Formula; Case; Method; Remark; Result
non-crystalline SiO₂ bearing 4.1 fluorine atoms per nm²; "etch step (*O)SiF3 + HF(g) → *OH + SiF4(g) (HF breaking the last Si-O back bond; once the site has reacted with 2 HF), at the Si that starts bonded to F at 1.56, F at 1.57, F at 1.57 and O at 1.60 Å, whose 1.60 Å bond breaks, 1.45 nm² cell"; HSE06-D3(BJ)//r2SCAN+rVV10; "r2SCAN+rVV10 missed its lab check on barriers; one patch of a glass that a learned potential made; one site of one small amorphous model; the surface is metastable, as it has a lower form"; "activation barrier (from the adsorbed state) 1.17 eV; transition-state energy (relative to the separated reactants) 0.82 eV; reverse barrier (from the adsorbed products) 1.12 eV"
H-Ge(100) surface (2×1, 1 H on each dimer atom); etch step (*Ge)2(*GeH)Ge(OCH3) + HF(g) → (*Ge)2GeF(OCH3) + *GeH2 (HF breaking the Ge-Ge dimer bond), 1.28 nm² cell; rev-vdW-DF2//r2SCAN+rVV10; r2SCAN+rVV10 missed its lab check on barriers; "activation barrier (from the adsorbed state) 1.37 eV; transition-state energy (relative to the separated reactants) 0.80 eV; reverse barrier 1.28 eV"
Cl-covered Si₀.₅Ge₀.₅(100) surface (2×1, 1 Cl on each dimer atom); etch step Cl2(g) → Cl (held as an anion, near the surface but with no covalent bond to it) + Cl (on a further Ge and a further Si), with the surface's Ge-Si parted (the first reaction of Cl2 near the Si-Ge back bond of (*Ge)2(*GeCl)SiCl), near the site: one Ge that starts bonded to Si at 2.38, Ge at 2.44, Ge at 2.44 and Ge at 2.45 Å, 1.22 nm² cell; RPBE//r2SCAN+rVV10; "r2SCAN+rVV10 missed its lab check on barriers; another bond may react more easily; one random arrangement of the alloy"; "activation barrier (from the adsorbed state) 1.04 eV; transition-state energy (relative to the separated reactants) 1.13 eV; reverse barrier 0.43 eV; overall barrier (largest rise from any state to a later one) 1.13 eV"
(0001)-oriented β-Si₃N₄ covered by OH and NH species at respective areal densities of 6.0 and 6.0 per nm²; etch step (*N)2(*NH)Si(OH) + HF(g) + NH3(g) → (*N)2(*NH)SiF + H2O(g) + NH3(g) (HF replacing OH, with NH3 as the proton's relay), 1.50 nm² cell; HSE06-D3(BJ)//r2SCAN+rVV10 with a CCSD(T) cluster correction; "r2SCAN+rVV10 missed its lab check on barriers; a higher saddle may lie on the way; a lower path may exist; a proton is already shared or passed in the adsorbed state; the saddle covers only a later part of the step; the surface is metastable, as it has a lower form"; activation barrier (from the adsorbed state) 1.48 eV
H-covered Si(110) with one adatom bound to each topmost Si; "etch step F2(g) → F (on the site's neighbour Si) + F (on the site's own Si), with the surface's Si-Si parted (the first reaction of F2 near the Si-Si back bond of (*Si)(*SiH)SiF2; once the site has reacted with 1 HF), 1.25 nm² cell"; rev-vdW-DF2//r2SCAN+rVV10; "r2SCAN+rVV10 missed its lab check on barriers; another bond may react more easily; the saddle may be that of another motion"; "activation barrier (from the adsorbed state) 0.01 eV; transition-state energy (relative to the separated reactants) -0.09 eV; reverse barrier 7.01 eV; overall barrier (largest rise from any state to a later one) 0.01 eV"